DFT results

Y₃Au₄In₂ intermetallic in Amm2, orthorhombic by r²SCAN -> G 37 GPa, Young's modulus 98 GPa
MgCu₄In intermetallic in F4̄3m, cubic by PBE -> magnetic moment per atom 0.0 μB/atom
Be₄Cl₃F₅ in P1, triclinic by r²SCAN -> volume 16 A^3/atom
chromium cobalt arsenide (Cr₄CoAs₄) in I4/m, tetragonal by PBEsol -> ΔEf -0.2 eV atom⁻¹
cobalt technetium oxide (CoTcO₃) in P1, triclinic by r²SCAN -> ΔEf -1.4 eV atom⁻¹
Eu2PO3N in C2/m by PBEsol -> f-electron excitation energy to the unoccupied bands in the Hubbard-I approximation 2.1 eV
layered LiCoO₂ in R3̄m, rhombohedral by DD-r2SCANH -> Eg^dir − Eg (DD-r2SCANH) 0.08 eV
KPbBi intermetallic in Pnma, orthorhombic by r2SCAN+rVV10 -> mass density 6.87 g/cm³, formation energy with respect to competing phases -37 meV/atom, cohesive energy Ec 2.56 eV atom⁻¹, DOS at EF 0.08 per eV per atom